GaAlP2 (space group P-4m2, #115), -1.5% uniaxial deformation along [100] by GFN1-xTB (tight binding) -> atomic volume 21.8 Å^3/atom
In4Al2As5Sb (space group Cm, #8) by GGA-PBEsol -> atomic volume 27.2 Å^3/atom